DFT results

optB88-vdW//rev-vdW-DF2 gives the reaction Mo((CH3)3CN)* → Mo(CH3C(CH2)(CH3)N)* + H* on Si-terminated tetragonal MoSi2(112) (remark: this method puts whole depositions too far uphill) a reaction energy with each species adsorbed separately of -0.12 eV.

rev-vdW-DF2 predicts that the reaction CH3C(C)C(CH2)CH2* + O* → CH3C(C)C(CH)CH2* + OH* on Ru(10-15) (remark: not checked against measurements) has a reaction energy with each species adsorbed separately of 0.60 eV.

rev-vdW-DF2 gives scission of surface-bound Ti(NH2)Br2 into surface-bound TiBr2 and NH2 on the N/Ti termination of TiN(100) (remark: this method puts whole depositions too far uphill) a reaction energy with each species adsorbed separately of 1.22 eV.

optB88-vdW//rev-vdW-DF2 gives the H-transfer step from adsorbed CHCHCHO to the Cu(111) surface, CHCHCHO* → CCHCHO* + H* (remark: not checked against measurements) a reaction energy with each species adsorbed separately of 0.40 eV.

rev-vdW-DF2//r2SCAN+rVV10 gives the reaction H* + H* → H2(g) (recombinative desorption) at two bonded surface atoms (Al-H and N-H) on otherwise clean AlN(11-20) surface (slab model with a 1.07 nm² lateral cell) (remark: not checked against measurements) a net reaction energy to the desorbed, separated products of 0.79 eV, an E_rxn, adsorbed final state, no desorption of 0.61 eV and an energy needed to release the adsorbed product into the gas phase of 0.17 eV.

optB88-vdW//rev-vdW-DF2 predicts that the reaction SiHCl2* → SiHCl* + Cl* on Si-terminated C54-TiSi2(111) (remark: not checked against measurements) has a reaction energy with each species adsorbed separately of 0.01 eV.

RPBE//rev-vdW-DF2 gives the conversion of adsorbed WF6 and adsorbed SiI3 into adsorbed WF5 and adsorbed SiFI3 on Si-terminated tetragonal WSi2(112) (remark: this method puts whole depositions too far uphill) a reaction energy with each species adsorbed separately of 0.44 eV.

rev-vdW-DF2//r2SCAN+rVV10 gives the reaction O-[C3H9Si]* + Ru(EtCp)2 → O-Ru(EtCp)* + [C3H9Si]EtCp (Ru(EtCp)2 = bis(ethylcyclopentadienyl)ruthenium) at a full inhibitor layer of hexamethyldisilazane (bound by SiMe3(NHSiMe3) + H* → SiC3H9* + SiC3H11N; 2.8 per nm²), less one molecule per cell, on a-SiO2 with a surface OH coverage of 4.1 per nm² (1.45 nm² of surface per supercell) (remark: not checked against measurements; one patch of a glass that a learned potential made; the slab has a lower form) an energy of the adsorbed products relative to the separated reactants of 2.79 eV.

RPBE//r2SCAN+rVV10 gives the reaction Cl* + H* → HCl(g) (recombinative desorption) at neighbouring atoms of two dimers in one row (Si-Cl and C-H) on otherwise hydrogen-covered silicon (001)-(2×1) surface (slab model with a 2.36 nm² lateral cell) (remark: not checked against measurements; other bonds change too; the surface rearranged as it relaxed) a net reaction energy to the desorbed, separated products of 3.16 eV, an E_rxn, adsorbed final state, no desorption of 3.21 eV and an energy needed to release the adsorbed product into the gas phase of -0.05 eV.

optB88-vdW//rev-vdW-DF2 gives Al/Co-terminated CoAl(110): AlH(N(CH3)2)* -> AlH* + N(CH3)2* (remark: this method puts whole depositions too far uphill) a reaction energy with each species adsorbed separately of 0.76 eV.

r2SCAN+rVV10//rev-vdW-DF2 gives the reaction cyclo[C(CF3)CHC(CF3)OSiHO]* → SiHOC(CF3)(CHC(CF3)(O))* on Ir(211) (remark: not checked against measurements) a reaction energy with each species adsorbed separately of 0.40 eV.

RPBE//rev-vdW-DF2 gives the H-transfer step from adsorbed WHCl5 to the W(110) surface, WHCl5* → WCl5* + H* (remark: this method puts whole depositions too far uphill; a pose with a barely broken bond is lower) a reaction energy with each species adsorbed separately of -1.30 eV.

optB88-vdW//rev-vdW-DF2 predicts that the step SiN(CH3)2(ad) + H(ad) → HN(CH3)2(ad) + Si(ad) on the Si termination of PtSi(011) in the b < a < c cell setting (remark: not checked against measurements) has a reaction energy with each species adsorbed separately of 0.39 eV.

RPBE//rev-vdW-DF2 predicts that the H-transfer step from adsorbed CH3CHC(O)CHCHCHCH to the Ni(111) surface, CH3CHC(O)CHCHCHCH* → CH2CHC(O)CHCHCHCH* + H* (remark: not checked against measurements; close to its periodic image, so may depend on the cell's size) has a reaction energy with each species adsorbed separately of 0.02 eV.

r2SCAN+rVV10//rev-vdW-DF2 gives cyclo[CCHCH(O)CHCHCH](ads) + O(ads) → cyclo[CCCH(O)CHCHCH](ads) + OH(ads) on Mo(110) (remark: not checked against measurements) a reaction energy with each species adsorbed separately of 0.99 eV.

r2SCAN+rVV10//rev-vdW-DF2 gives the bond-breaking step that turns adsorbed AlCl4 into adsorbed AlCl3 plus chlorine adatom on Al/Ni-terminated NiAl(110) (remark: this method puts whole depositions too far uphill) a reaction energy with each species adsorbed separately of -0.56 eV.

r2SCAN+rVV10 gives the etch step (*Si)2(*SiH)SiH + H(g) → (*Si)2SiH2 + *SiH (H• breaking the Si-Si dimer bond; doped with As; As in place of a subsurface Si, two bonds from the site) on (2×1) Si(100) with H on every dimer atom, one each (periodic surface cell, 1.18 nm² in area) (remark: not checked against measurements) a reaction energy with the separated reactants as the zero of energy of -1.84 eV and a reaction energy from the separated reactants to the product, at the best site found of -1.91 eV.

optB88-vdW//rev-vdW-DF2 predicts that the reaction Ir(EtCp)(cod)* + H* → Ir(cod)* + EtCpH* on Al/Ir-terminated IrAl(110) (EtCpH: 1-ethylcyclopentadiene, cod: 1,5-cyclooctadiene) (remark: this method puts whole depositions too far uphill) has a reaction energy with each species adsorbed separately of -1.85 eV.

rev-vdW-DF2//r2SCAN+rVV10 predicts that the reaction [C2H5O]* + Ru(EtCp)2 → EtCp* + [C2H5O]Ru(EtCp) (Ru(EtCp)2 = bis(ethylcyclopentadienyl)ruthenium) at a full inhibitor layer of ethanol (bound by EtOH + OH* → C2H5O* + H2O; 4.7 per nm²) on a-Ta2O5 with a surface OH coverage of 4.7 per nm² (1.27 nm² of surface per supercell) (remark: not checked against measurements; one patch of a glass that a learned potential made; the separated products may be too high; the slab has a lower form) has a reaction energy from the separated reactants to the separated products of 2.54 eV.

r2SCAN+rVV10//rev-vdW-DF2 predicts that the reaction Ni(dmap)* + H* → Ni* + Hdmap* on Ni-terminated δ-Ni2Si(100) (axes b < a < c) (Hdmap: 1-dimethylamino-2-propanol, dmap: 1-dimethylamino-2-propoxide) (remark: this method puts whole depositions too far uphill) has a reaction energy with each species adsorbed separately of 0.29 eV.

optB88-vdW//rev-vdW-DF2 predicts that the reaction Ni(EtCp)2* + H* → Ni(EtCp)* + EtCpH* on Ni/Si-terminated NiSi(111) (EtCpH: 1-ethylcyclopentadiene) (remark: this method puts whole depositions too far uphill) has a reaction energy with each species adsorbed separately of -2.23 eV.

HSE06-D3(BJ)//r2SCAN+rVV10 with a ωB97M-V cluster correction gives the reaction GeH3* + H* → GeH2* + H2(g) (elimination from an adsorbed fragment; the group's H leaves with the other site's H) at two bonded surface atoms (Ge-GeH3 and Ge-H) on otherwise H-covered Si(110) (1.25 nm² cell) (remark: not checked against measurements; the path's product lies well above the lowest) a net reaction energy to the desorbed, separated products of 2.00 eV, an E_rxn, adsorbed final state, no desorption of 1.91 eV and an energy needed to release the adsorbed product into the gas phase of 0.09 eV.

rev-vdW-DF2 predicts that the H-transfer step from adsorbed HCHO to the Rh(111) surface, HCHO* → HCO* + H* (remark: not checked against measurements) has a reaction energy with each species adsorbed separately of -0.52 eV.

rev-vdW-DF2//r2SCAN+rVV10 predicts that the reaction HexSH → C6H13S* + H* (by S-H scission; HexSH = hexanethiol) on a-Al2O3 with a surface OH coverage of 7.2 per nm² (1.11 nm² of surface per supercell) (remark: not checked against measurements; one patch of a glass that a learned potential made; the slab has a lower form) has an energy of the adsorbed products relative to the separated reactants of -0.68 eV.

RPBE//rev-vdW-DF2 gives the bond-breaking step that turns adsorbed AlH2Br into adsorbed AlHBr plus hydrogen adatom on Al/Sc-terminated Al3Sc(111) (remark: this method puts whole depositions too far uphill) a reaction energy with each species adsorbed separately of -0.55 eV.

rev-vdW-DF2 predicts that the reaction MoF6* + H* → MoF5* + HF* on Si-terminated Mo3Si(110) (remark: this method puts whole depositions too far uphill) has a reaction energy with each species adsorbed separately of -0.26 eV.

optB88-vdW//rev-vdW-DF2 gives the reaction Mo(NH)* → Mo* + NH* on Mo/N-terminated β-Mo2N(001) (remark: this method puts whole depositions too far uphill; the program warned about an electronic state) a reaction energy with each species adsorbed separately of 0.08 eV.

ωB97M-V//r2SCAN+rVV10 gives the reaction [C6H5N]H* + Hf(NMe2)4 → [C6H5N]Hf(NMe2)3* + HNMe2 (Hf(NMe2)4 = tetrakis(dimethylamido)hafnium) at a full inhibitor layer of aniline (bound by aniline + OH* → C6H6N* + H2O; 2.3 per nm²), less one molecule per cell, on hydroxylated monoclinic ZrO2(-111), with 4.5 bridging OH per nm² (1.33 nm² cell) (remark: not checked against measurements) an energy of the adsorbed products relative to the separated reactants of -2.71 eV and a reaction energy from the separated reactants to the separated products of -3.06 eV.

rev-vdW-DF2 predicts that H atom transfer from adsorbed CH3N(CH2)CH2 to the Al-terminated RuAl(100) surface, leaving CH3N(CH)CH2* (remark: not checked against measurements) has a reaction energy with each species adsorbed separately of 0.63 eV.

HSE06-D3(BJ)//r2SCAN+rVV10 gives the etch step *Hf + *OH + HF(g) + NH3(g) → *Hf-F + H2O(g) + NH3(g) (HF turning OH into H2O, with NH3 as the proton's relay) on monoclinic HfO2(001) after amination, with 3.8 bridging NH2 and 3.8 bridging OH per nm² (periodic surface cell, 1.06 nm² in area) (remark: not checked against measurements; other bonds change too; the surface is metastable, as it has a lower form) a reaction energy from the separated reactants to the separated products of -0.25 eV, a reaction energy from the separated reactants to the adsorbed products, before desorption of -1.75 eV and a total desorption energy of both gaseous products of 1.50 eV.

optB88-vdW//rev-vdW-DF2 predicts that Al(CH3CH(CH2)CH3)3* + TiCl4* → Al(CH3CH(CH2)CH3)3Cl* + TiCl3* on the Al-terminated Al3Ti(110) surface (remark: this method puts whole depositions too far uphill) has a reaction energy with each species adsorbed separately of 0.20 eV.

r2SCAN+rVV10 predicts that the reaction Cl* + H* → HCl(g) (recombinative desorption) at neighbouring atoms of two dimers in one row (Ge-Cl and Ge-H) on (2×1)-reconstructed Ge(001) with one substitutional P opposite the first atom in the same dimer and H coverage outside the active site (P left uncapped by H, simulation cell 2.56 nm² in area) (remark: not checked against measurements) has a net reaction energy to the desorbed, separated products of 2.25 eV, an E_rxn, adsorbed final state, no desorption of 1.88 eV and an energy needed to release the adsorbed product into the gas phase of 0.37 eV.